{"compound": "H2Na3O6Os", "space_group": "P21/m, no. 11", "method": "DFT (r2SCAN)", "elastic constant (C44) [GPa]": 15.7, "elastic constant (C55) [GPa]": 26.0, "elastic constant (C66) [GPa]": 18.1, "elastic constant (C15) [GPa]": 5.0, "elastic constant (C25) [GPa]": 12.3, "elastic constant (C35) [GPa]": 4.6}
{"compound": "zinc metaborate", "space_group": "C2/c, no. 15", "method": "DFT (r2SCAN)", "elastic constant (C11) [GPa]": 328, "elastic constant (C12) [GPa]": 104, "elastic constant (C13) [GPa]": 98.6, "elastic constant (C22) [GPa]": 171, "elastic constant (C23) [GPa]": 110, "elastic constant (C33) [GPa]": 408}
{"compound": "Ti4InSiC2", "space_group": "P-6m2", "method": "DFT (r2SCAN)", "elastic constant (C11) [GPa]": 309, "elastic constant (C12) [GPa]": 75.8, "elastic constant (C13) [GPa]": 77.7, "elastic constant (C33) [GPa]": 299, "elastic constant (C44) [GPa]": 115}
{"compound": "Au2SiSr", "space_group": "Cmcm, no. 63", "method": "DFT (r2SCAN)", "elastic constant (C11) [GPa]": 109, "elastic constant (C12) [GPa]": 64.2, "elastic constant (C13) [GPa]": 56.6, "elastic constant (C22) [GPa]": 81.9, "elastic constant (C23) [GPa]": 25.6, "elastic constant (C33) [GPa]": 177}
{"compound": "Ga2HfPt", "space_group": "Cmcm, no. 63", "method": "DFT (r2SCAN)", "elastic constant (C44) [GPa]": 51.3, "elastic constant (C55) [GPa]": 99.7, "elastic constant (C66) [GPa]": 58.9}
{"compound": "WMoF6", "space_group": "R-3", "method": "r2SCAN+U", "elastic constant (C15) [GPa]": -3.3}
{"compound": "CsC2AsH6Se2", "space_group": "C2/c, no. 15", "method": "DFT (r2SCAN)", "remark": "elastically unstable", "elastic constant (C11) [GPa]": 18.0, "elastic constant (C12) [GPa]": 11.2, "elastic constant (C13) [GPa]": 3.5, "elastic constant (C22) [GPa]": 15.8, "elastic constant (C23) [GPa]": 4.5, "elastic constant (C33) [GPa]": 14.8}
{"compound": "IrNi6Rh", "space_group": "P-6m2, no. 187", "method": "DFT (r2SCAN)", "elastic constant (C11) [GPa]": 368, "elastic constant (C12) [GPa]": 198, "elastic constant (C13) [GPa]": 154, "elastic constant (C33) [GPa]": 390, "elastic constant (C44) [GPa]": 49.6}
{"compound": "Sc5Se8", "space_group": "C2/m, no. 12", "method": "r2SCAN+rVV10", "elastic constant (C44) [GPa]": 26.1, "elastic constant (C55) [GPa]": 25.2, "elastic constant (C66) [GPa]": 23.2, "elastic constant (C15) [GPa]": 1.6, "elastic constant (C25) [GPa]": -5.1, "elastic constant (C35) [GPa]": 3.6}
{"compound": "Cu6SiSn", "space_group": "Pmm2, no. 25", "method": "DFT (r2SCAN)", "elastic constant (C11) [GPa]": 241, "elastic constant (C12) [GPa]": 118, "elastic constant (C13) [GPa]": 106, "elastic constant (C22) [GPa]": 160, "elastic constant (C23) [GPa]": 113, "elastic constant (C33) [GPa]": 196}
{"compound": "La4P2STe", "space_group": "P2/m, no. 10", "method": "r2SCAN+rVV10", "elastic constant (C44) [GPa]": 58.9, "elastic constant (C55) [GPa]": 59.5, "elastic constant (C66) [GPa]": 44.6, "elastic constant (C15) [GPa]": -24.0, "elastic constant (C25) [GPa]": 23.5, "elastic constant (C35) [GPa]": 0.8}
{"compound": "YFe3Al9", "space_group": "C2/m", "method": "DFT (r2SCAN)", "elastic constant (C11) [GPa]": 242, "elastic constant (C12) [GPa]": 44.2, "elastic constant (C13) [GPa]": 46.7, "elastic constant (C22) [GPa]": 219, "elastic constant (C23) [GPa]": 66.6, "elastic constant (C33) [GPa]": 228}
{"compound": "Ca13Y6F43", "space_group": "R3", "method": "DFT (r2SCAN)", "elastic constant (C15) [GPa]": -7.5}
{"compound": "In2LaMg6", "space_group": "P4/mmm, no. 123", "method": "DFT (r2SCAN)", "elastic constant (C11) [GPa]": 79.1, "elastic constant (C12) [GPa]": 21.9, "elastic constant (C13) [GPa]": 36.8, "elastic constant (C33) [GPa]": 59.7, "elastic constant (C44) [GPa]": 34.9, "elastic constant (C66) [GPa]": 35.3}
{"compound": "Ag8F6Se", "space_group": "R-3, no. 148", "method": "DFT (r2SCAN)", "remark": "elastically unstable", "elastic constant (C11) [GPa]": 76.9, "elastic constant (C12) [GPa]": 70.1, "elastic constant (C13) [GPa]": 64.3, "elastic constant (C33) [GPa]": 67.4, "elastic constant (C44) [GPa]": 1.5, "elastic constant (C14) [GPa]": -1.0}
{"compound": "Hf2Pt3", "space_group": "I4/mmm, no. 139", "method": "DFT (r2SCAN)", "elastic constant (C11) [GPa]": 270, "elastic constant (C12) [GPa]": 194, "elastic constant (C13) [GPa]": 136, "elastic constant (C33) [GPa]": 341, "elastic constant (C44) [GPa]": 59.7, "elastic constant (C66) [GPa]": 115}
{"compound": "Ag2Ge2Y", "space_group": "I4/mmm, no. 139", "method": "DFT (r2SCAN)", "elastic constant (C11) [GPa]": 141, "elastic constant (C12) [GPa]": 66.3, "elastic constant (C13) [GPa]": 68.7, "elastic constant (C33) [GPa]": 145, "elastic constant (C44) [GPa]": 48.9, "elastic constant (C66) [GPa]": 38.4}
{"compound": "As2La6S3Sb", "space_group": "C2/m, no. 12", "method": "r2SCAN+rVV10", "elastic constant (C44) [GPa]": 75.6, "elastic constant (C55) [GPa]": 34.0, "elastic constant (C66) [GPa]": 31.1, "elastic constant (C15) [GPa]": 21.2, "elastic constant (C25) [GPa]": -10.5, "elastic constant (C35) [GPa]": -7.5}
{"compound": "dizirconium silicide", "space_group": "I4/mcm, no. 140", "method": "DFT (r2SCAN)", "elastic constant (C11) [GPa]": 240, "elastic constant (C12) [GPa]": 74.0, "elastic constant (C13) [GPa]": 77.7, "elastic constant (C33) [GPa]": 247, "elastic constant (C44) [GPa]": 116, "elastic constant (C66) [GPa]": 84.2}
{"compound": "Ni8SnZn2", "space_group": "C2/m, no. 12", "method": "DFT (r2SCAN)", "elastic constant (C44) [GPa]": 104, "elastic constant (C55) [GPa]": 43.9, "elastic constant (C66) [GPa]": 103, "elastic constant (C15) [GPa]": -23.1, "elastic constant (C25) [GPa]": -1.5, "elastic constant (C35) [GPa]": 22.4}
{"compound": "Co5Mn2Ti", "space_group": "I4/mmm, no. 139", "method": "DFT (r2SCAN)", "elastic constant (C11) [GPa]": 295, "elastic constant (C12) [GPa]": 47.6, "elastic constant (C13) [GPa]": 99.5, "elastic constant (C33) [GPa]": 237, "elastic constant (C44) [GPa]": 119, "elastic constant (C66) [GPa]": 63.8}
{"compound": "SrCuGa2Si", "space_group": "Imm2", "method": "DFT (r2SCAN)", "elastic constant (C44) [GPa]": 45.8, "elastic constant (C55) [GPa]": 57.6, "elastic constant (C66) [GPa]": 43.3}
{"compound": "cubic AsBaPt", "method": "r2SCAN+rVV10", "elastic constant (C11) [GPa]": 103, "elastic constant (C12) [GPa]": 69.7, "elastic constant (C44) [GPa]": 32.9}
{"compound": "GaTi2V", "space_group": "Ama2, no. 40", "method": "DFT (r2SCAN)", "elastic constant (C11) [GPa]": 211, "elastic constant (C12) [GPa]": 76.6, "elastic constant (C13) [GPa]": 75.2, "elastic constant (C22) [GPa]": 200, "elastic constant (C23) [GPa]": 87.9, "elastic constant (C33) [GPa]": 207}